* 180° domain boundary on (11-20) in wurtzite Al0.250In0.750N, (11-20) armchair IDB, one 240-site random-alloy cell: HSE06 on r²SCAN+rVV10 geometries (remark: not checked against measurements) wall energy 256 mJ/m², mean barrier for the wall to move one step, held flat 275 mJ/m²
* wurtzite GaN co-doped with Li (2.08% of cation sites) and Si (4.17% of cation sites), cell and ions relaxed to zero stress, single Ga45Si2LiN48 SQS cell: DFT-PBEsol (remark: not checked against measurements) longitudinal sound speed along c at open circuit 8.00 km/s
* gaseous SbMe, name: methylantimony: ωB97M-V//ωB97X-D3(BJ) (remark: not checked against measurements) vertical ionization energy 7.95 eV, adiabatic ionization energy 7.88 eV, vertical electron affinity 0.93 eV, adiabatic electron affinity 1.00 eV, anion vertical detachment energy 0.99 eV
* 5-layer stack of InSe in AbbA BccB AbbA BccB AbbA stacking, bottom-up stacking notation, uppercase anions: r²SCAN+rVV10 (remark: not checked against measurements) mean electrostatic potential at layer 5's atoms minus layer 4's (from the bottom) -12.1 mV, electron transfer upward from layer 4 to layer 5 -0.22 ×10¹² cm⁻²
* β-Si3N4(0001) with 6.0 NH2/nm² and 6.0 NH/nm², band of the N-H stretch of hydrogen-bonded NH2 bonded to Si (one mode per cell) at the reacting site after the step N-H* + Hf(NEtMe)4 → N-Hf(NEtMe)3* + HNEtMe, in-plane cell area of 1.5 nm²: r²SCAN+rVV10 (remark: the product may have lower forms) mean length of the stretching bonds 1.019 Å, Cartesian force constant between the bond's two atoms (along the bond) 38.5 eV/Å², hydrogen-bond length from H to N 2.13 Å
* clean molybdenum (110) surface, ordered monolayer of the phosphonic acid C6H7O3P (R-PO(OH)2 → RPO3* + H2, R = phenyl), Γ = 4.77 molecules nm⁻², 2/cell: rev-vdW-DF2 mean number of bonds to the surface 5 per molecule, mean bond length from the molecule's O to the surface's Mo 2.25 Å
* SiO2(101) (α-cristobalite, 4.9 single silanols/nm²), band of the umbrella of CH3 bonded to Si (one mode per cell) at the reacting site after the step O-H* + SiMe2(NMe2)2 → O-SiMe(NMe2)2* + CH4, in-plane cell area of 1.6 nm²: rev-vdW-DF2 (remark: such values missed their lab check in r2SCAN+rVV10; the product may have lower forms) harmonic wavenumber 1245 cm-1
* clean (111) surface of copper in comparison with amorphous SiO2 bearing 4.1 OH per square nanometer, initial uptake of tetrakis(tert-butoxo)hafnium after the inhibitor butylphosphonic acid (100 Pa; a full layer wherever it stays), p_precursor = 10 Pa: transition-state theory on r²SCAN+rVV10 (no better than guessing on published processes) (remark: this method missed its lab check on sticking probabilities; first steps on ideal surfaces, not a film's selectivity; one patch of a glass that a learned potential made; the slab has a lower form; this approach missed its lab check on selectivity; uptake on Cu(111) is rough; uptake on SiO2 is rough) log10 of the uptake rate on Cu(111) over that on SiO2 (150 °C) -37.5, log10 of the uptake rate on Cu(111) over that on SiO2 (250 °C) -29.8, log10 of the uptake rate on Cu(111) over that on SiO2 (350 °C) -24.5
* polar Pca2₁ phase of HfO2 with 6.25 cat.% La and F on 3.12% of anion sites, fully relaxed at zero stress, one Hf30La2O62F2 special quasirandom structure, uniform switching path that exchanges the polar and spacer layers: HSE06 on r²SCAN+rVV10 geometries theoretical band gap (at the transition state) 6.54 eV
* Ir–O bond scission of IrO* to Ir* + O* over Ir(111): optB88-vdW//rev-vdW-DF2 (remark: this method puts whole depositions too far uphill) reaction energy (each species adsorbed separately) 0.98 eV
* TiSi2 in Fddd, free-standing (001) nanofilm (thickness 1.07 nm), a < b < c setting, 5 atomic layers thick, ordered N adlayer on the top surface at 5.1 atoms/nm², T = 300 K, transport along [100]: DFT-r2SCAN (remark: not checked against measurements) ballistic conductance per width 5.71 G₀/nm, ballistic conductance per cross-sectional area 0.415 ×10¹⁵ S/m², ratio to the bulk's ballistic conductance per area 0.620, ratio to the bulk's conductivity (at the same constant relaxation time) 0.352
* amorphous In-Ga-O with In:Ga = 1:1, O atom (bonded to 2 In and 2 Ga at 2.00 to 2.21 Å), no defects, quench #2: LAK on r²SCAN geometries (remark: such values missed their lab check; a learned potential made the glass; the sign means little, as η is near 1) quadrupole coupling C_Q of ¹⁷O 2.36 MHz
* zinc-blende Si0.5Ge0.5 in F-43m, defect pair of a vacant Si site and a substitutional P impurity at the Ge site (Va_Si–P_Ge), an ordered alloy, charge -2, spin 1/2, about Cs symmetry, nucleus: Si with 4 Ge at 2.40 Å, 6.24 Å from the atom with the most spin, mean of 2 alike: DD-PBE0 on HSE06 geometries net spin on the atom (in its Voronoi cell) 0.009 electrons
* reaction of aqueous HF with Si(SiH3)2(OH)-H (a cluster model of silicon) that breaks the Si-H bond, associative pathway, 3 additional explicit waters, etchant concentration 1 mol/L: ωB97M-V/SMD//B3LYP-D4 (remark: this method missed its lab check; in ωB97M-V/SMD it lies below a neighboring minimum, so is no barrier from that side) Gibbs energy of the first transition state relative to the separated reactants (Si-F forms and 2 H transfers, 25 °C) 57.4 kJ/mol
* (010) surface of NiSi (indexed in Pnma with b as the shortest axis), initially clean, following adsorption of 14.2 chlorine atoms per nm², removal of one surface atom as Ni(g), surface area of 1.13 nm² per cell: rev-vdW-DF2//r²SCAN+rVV10 (remark: not checked against measurements; a rebuilt layer, which a real surface needn't reach; an upper bound; the starting surface has a lower form) removal energy (at the easiest site found, with any ligands taken from the surface) 5.32 eV
* a-HfO2 with OH coverage of 6.7 nm⁻², O atom (bonded to C) of intact adsorbed CO, adsorption density 0.84 nm⁻²: HSE06 ΔSCF on r²SCAN+rVV10 geometries (remark: not checked against measurements; one small patch, and a learned potential made the glass; less sure, as electrons probably drifted into a level that the hole pulls down) core-level O 1s binding-energy shift (relative to O bonded to C in gaseous CO) -2.27 eV